With r²SCAN, we obtain for CdS (space group P6₃mc) (B4 structure, fully relaxed (pure) shear in the (0001)[11̄00] system) a relative change in shear-plane spacing at 21% shear strain of -0.2 %, a relative change in shear-plane spacing at 24.5% shear strain of -0.5 %, a relative change in shear-plane spacing at 28% shear strain of -0.8 %, a relative change in shear-plane spacing at 31.5% shear strain of -1.2 % and a relative change in shear-plane spacing at 35% shear strain of -1.4 %.
Calculations on ZrN (space group Fm3̄m) (stretched equally in all directions within (100), thickness unconstrained) with r²SCAN (remark: past the first instability in r2SCAN) yield an ε_zz at ε_xx = ε_yy = 10% of -3.5 %, an ε_zz at ε_xx = ε_yy = 12% of -4.1 %, an ε_zz at ε_xx = ε_yy = 14% of -4.8 %, an ε_zz at ε_xx = ε_yy = 16% of -5.3 %, an ε_zz at ε_xx = ε_yy = 18% of -5.8 % and an ε_zz at ε_xx = ε_yy = 20% of -6.4 %.
Calculations on BaF₂ (space group Fm3̄m) (fluorite, sheared on the (001) plane in the [110] direction, all other stresses relaxed to zero) with r²SCAN yield a relative change in shear-plane spacing at 21% shear strain of 1.2 %.
Calculations on Pd2Al3 (space group P-3m1) (D513 structure, in shear on (0001) along [-12-10], other stresses relaxed) with r²SCAN (remark: the indices depend on the axes' setting, which may be turned 180° about c from the usual one) yield a relative change in shear-plane spacing at 1.4% shear strain of 0.0 %, a relative change in shear-plane spacing at 3.5% shear strain of 0.0 %, a relative change in shear-plane spacing at 7% shear strain of -0.1 %, a relative change in shear-plane spacing at 10.5% shear strain of -0.3 %, a relative change in shear-plane spacing at 14% shear strain of -0.6 % and a relative change in shear-plane spacing at 17.5% shear strain of -1.1 %.
With r²SCAN, we obtain for Ti2AlN (space group P63/mmc) (MAX-phase structure, in shear on (0001) along [1-100], other stresses relaxed) a relative change in shear-plane spacing at 1.4% shear strain of 0.0 %, a relative change in shear-plane spacing at 3.5% shear strain of 0.1 %, a relative change in shear-plane spacing at 7% shear strain of 0.6 %, a relative change in shear-plane spacing at 10.5% shear strain of 1.2 %, a relative change in shear-plane spacing at 12.2% shear strain of 1.5 % and a relative change in shear-plane spacing at 12.7% shear strain of 1.6 %.
Calculations on InAs (space group F-43m) (in shear on (001) along [100], other stresses relaxed) with r²SCAN yield a relative change in shear-plane spacing at 1.4% shear strain of 0.0 %, a relative change in shear-plane spacing at 3.5% shear strain of 0.1 %, a relative change in shear-plane spacing at 7% shear strain of 0.5 %, a relative change in shear-plane spacing at 10.5% shear strain of 1.1 %, a relative change in shear-plane spacing at 14% shear strain of 1.9 % and a relative change in shear-plane spacing at 17.5% shear strain of 2.9 %.
Calculations on VN (space group Fm3̄m) (sheared along [11̄0] on (110), cell otherwise free to relax) with r²SCAN (remark: in r2SCAN the structure is unstable, or nearly so, even before it's strained; run without spin, though a magnetic state lies lower at the highest stress) yield a relative change in shear-plane spacing at 21% shear strain of 6.4 %, a relative change in shear-plane spacing at 24.5% shear strain of 8.5 % and a relative change in shear-plane spacing at 28% shear strain of 10.9 %.
Calculations on Al₂Pt (space group Fm3̄m) (fluorite, sheared on the (111) plane in the [112̄] direction, all other stresses relaxed to zero) with r²SCAN (remark: past the first instability in r2SCAN) yield a relative change in shear-plane spacing at 17.5% shear strain of -3.6 %, a relative change in shear-plane spacing at 21% shear strain of -5.4 %, a relative change in shear-plane spacing at 24.5% shear strain of -7.3 %, a relative change in shear-plane spacing at 28% shear strain of -9.4 %, a relative change in shear-plane spacing at 31.5% shear strain of -11.0 % and a relative change in shear-plane spacing at 33% shear strain of -12.0 %.
Calculations on NiAl (space group Pm-3m) (under a constant hydrostatic pressure of 4 GPa, in shear on (110) along [001], other stresses relaxed, stress and strain counted from the hydrostatic state) with r²SCAN (remark: past the first instability in r2SCAN) yield a relative change in shear-plane spacing at 21% shear strain of 6.2 %, a relative change in shear-plane spacing at 24.5% shear strain of 7.8 %, a relative change in shear-plane spacing at 28% shear strain of 9.4 % and a relative change in shear-plane spacing at 31.5% shear strain of 10.9 %.
With r²SCAN, we obtain for CuI (space group F-43m) (in shear on (111) along [1-10], other stresses relaxed) a relative change in shear-plane spacing at 21% shear strain of -0.4 %, a relative change in shear-plane spacing at 24.5% shear strain of -0.6 %, a relative change in shear-plane spacing at 28% shear strain of -1.0 %, a relative change in shear-plane spacing at 31.5% shear strain of -1.3 %, a relative change in shear-plane spacing at 35% shear strain of -1.7 % and a relative change in shear-plane spacing at 38.5% shear strain of -2.0 %.
With r²SCAN, we obtain for AlCo (space group Pm3̄m) (shear plane (110), shear direction [001], constant isotropic confining pressure 4 GPa, all other stresses relaxed, stress and strain zeroed after pressurization) (remark: run without spin, though a magnetic state lies lower at the highest stress) a relative change in shear-plane spacing at 21% shear strain of 4.8 %, a relative change in shear-plane spacing at 24.5% shear strain of 6.1 %, a relative change in shear-plane spacing at 28% shear strain of 7.5 %, a relative change in shear-plane spacing at 31.5% shear strain of 8.8 % and a relative change in shear-plane spacing at 35% shear strain of 10.2 %.
With r²SCAN, we obtain for Pt₂Si (space group I4/mmm) (sheared along [111̄] on (011), cell otherwise free to relax) a relative change in shear-plane spacing at 1.4% shear strain of 0.0 %, a relative change in shear-plane spacing at 2.4% shear strain of 0.0 %, a relative change in shear-plane spacing at 3% shear strain of 0.0 %, a relative change in shear-plane spacing at 3.5% shear strain of 0.0 %, a relative change in shear-plane spacing at 4.4% shear strain of 0.0 % and a relative change in shear-plane spacing at 5.2% shear strain of 0.0 %.
With r²SCAN, we obtain for Ru (space group Fm3̄m) (shear plane (111), shear direction [112̄], constant isotropic confining pressure 8 GPa, all other stresses relaxed, stress and strain zeroed after pressurization) a relative change in shear-plane spacing at 1.4% shear strain of 0.0 %, a relative change in shear-plane spacing at 3.5% shear strain of 0.1 % and a relative change in shear-plane spacing at 7% shear strain of 0.2 %.
Calculations on W₅Si₃ (space group I4/mcm) (W₅Si₃-type phase, under pure shear stress on (110) along [001]) with r²SCAN yield a relative change in shear-plane spacing at 1.4% shear strain of 0.0 %, a relative change in shear-plane spacing at 3.5% shear strain of 0.1 %, a relative change in shear-plane spacing at 7% shear strain of 0.3 %, a relative change in shear-plane spacing at 10.5% shear strain of 0.7 %, a relative change in shear-plane spacing at 14% shear strain of 1.3 % and a relative change in shear-plane spacing at 17.5% shear strain of 2.2 %.
With r²SCAN, we obtain for CdTe (space group F4̄3m) (sheared along [100] on (001), cell otherwise free to relax) a relative change in shear-plane spacing at 1.4% shear strain of 0.0 %, a relative change in shear-plane spacing at 3.5% shear strain of 0.1 %, a relative change in shear-plane spacing at 7% shear strain of 0.6 %, a relative change in shear-plane spacing at 10.5% shear strain of 1.2 %, a relative change in shear-plane spacing at 14% shear strain of 2.0 % and a relative change in shear-plane spacing at 17.5% shear strain of 3.1 %.